DFT results

| Crystal | System | Theory | Remark | Result |
|---|---|---|---|---|
| rock salt Al0.67Sc0.33N with C on 2.08% of the anion sites and O on 2.08% of the anion sites | stress-free, one quasi-random Al32Sc16CN46O cell | LDA | not checked against measurements | a-axis lattice constant 4.180 Å |
| w-ZnO:Mn with Mn at 25% of cation sites | stress-free, Zn36Mn12O48 SQS supercell, one configuration | r²SCAN+rVV10 | not checked against measurements; an electronic state is unsure | a-axis lattice constant 3.261 Å; lattice parameter c 5.238 Å |